Calculated properties

1. reaction Hf(CH3)2* + H* → Hf(CH3)* + CH4* on the Hf/N-terminated HfN(100) surface: harmonic transition-state theory on RPBE//rev-vdW-DF2 (remark: only an estimate, as no saddle converged) log10 of the forward rate constant in s⁻¹ (200 °C, per site at unit coverages) 1.8, log10 of the forward rate constant in s⁻¹ (300 °C, per site at unit coverages) 4.0, log10 of the forward rate constant in s⁻¹ (400 °C, per site at unit coverages) 5.6, log10 of the backward rate constant in s⁻¹ (300 °C, per site at unit coverages) 12.5
2. decomposition of surface-bound N2H4 to surface-bound NH2NH and H on Ir(211) with 9.1 coadsorbed NH per nm², 1.09 nm² of surface per periodic cell: harmonic transition-state theory on optB88-vdW//rev-vdW-DF2 (remark: the same calculation in rev-vdW-DF2 missed its lab check on clean surfaces' barriers; the layer rearranges into a higher form than its reference, and a lower one may exist) log10 of the forward rate constant in s⁻¹ (200 °C) 1.7, log10 of the forward rate constant in s⁻¹ (300 °C) 3.8, log10 of the forward rate constant in s⁻¹ (400 °C) 5.3, log10 of the backward rate constant in s⁻¹ (300 °C, per site at unit coverages) 6.4